WC run on Ge1 Zn2 in Fm-3m finished: density of states within about 0.2 eV of the Fermi energy = 0.186 states/eV per atom, mean Fermi speed = 10.60 10⁵ m/s, elastic constant C11 = 84.96 GPa, elastic constant C12 = 66.22 GPa
BEEF-vdW run on Pt2 Y1 Zn1 in I4/mmm finished: density of states within about 0.2 eV of the Fermi energy = 0.375 states/eV per atom, mean Fermi speed = 6.328 10⁵ m/s
HSE06 run on Ag1 Ca3 in P-6m2, using the Ca3Mg cell parameters finished: density of states within about 0.2 eV of the Fermi energy = 0.760 states/eV per atom, mean Fermi speed = 5.070 10⁵ m/s
AM05 run on Cd1 Ni4 Yb1 in F-43m, (111) in-plane biaxial strain of -3% finished: density of states within about 0.2 eV of the Fermi energy = 2.042 states/eV per atom
LDA run on Ba4AsP in P4/mmm finished: density of states within about 0.2 eV of the Fermi energy = 0.877 states/eV per atom
LAK run on B2 CoGa, (111) in-plane biaxial strain of +1% finished: density of states within about 0.2 eV of the Fermi energy = 0.599 states/eV per atom, mean Fermi speed = 2.379 10⁵ m/s, strain energy per atom = 2.881 meV atom⁻¹, mean biaxial stress (tension positive) = 3.273 GPa
optB88-vdW run on B4 V1 Zr2 in Immm, (001) in-plane biaxial strain of +2.4% finished: density of states within about 0.2 eV of the Fermi energy = 0.521 states/eV per atom, strain energy per atom = 14.19 meV atom⁻¹, mean biaxial stress (tension positive) = 8.517 GPa
WC run on S1 Si1 Y2 in R-3m finished: density of states within about 0.2 eV of the Fermi energy = 0.297 states/eV per atom, mean Fermi speed = 4.264 10⁵ m/s
TM run on Al1 Ba1 Mg1 in I4/mmm, +1% [110] uniaxial strain finished: density of states within about 0.2 eV of the Fermi energy = 0.685 states/eV per atom, strain energy per atom = 0.503 meV atom⁻¹, uniaxial tensile stress (negative in compression) = 0.496 GPa
LDA run on C1 Hf1 N3 Nb3 in Pm-3m finished: density of states within about 0.2 eV of the Fermi energy = 0.460 states/eV per atom, polycrystalline shear modulus in the Voigt-Reuss-Hill approximation = 172.8 GPa, Young's modulus E in the Hill approximation = 442.5 GPa, elastic constant C11 = 695.1 GPa, elastic constant C12 = 155.3 GPa, elastic constant C44 = 127.3 GPa
LDA run on La1 Sc1 in P-6m2 finished: density of states within about 0.2 eV of the Fermi energy = 1.884 states/eV per atom, mean Fermi speed = 2.249 10⁵ m/s
r2SCAN run on Ti5Rh4Al in P4/mmm finished: density of states within about 0.2 eV of the Fermi energy = 1.077 states/eV per atom
HSE06 run on YZrB4 in P6/mmm finished: density of states within about 0.2 eV of the Fermi energy = 0.186 states/eV per atom
r2SCAN run on Au2 Hg1 Sc1 Si2 in P-6m2, (0001) in-plane biaxial strain of +4.5% finished: density of states within about 0.2 eV of the Fermi energy = 0.292 states/eV per atom, strain energy per atom = 37.96 meV atom⁻¹, mean biaxial stress (tension positive) = 6.525 GPa
HSE06 run on Ni2 Pd1 Sn4 in R-3m, under 8 GPa finished: density of states within about 0.2 eV of the Fermi energy = 0.250 states/eV per atom
PBEsol run on Mg1 Ti5 in P-6m2, under 15 GPa finished: density of states within about 0.2 eV of the Fermi energy = 0.943 states/eV per atom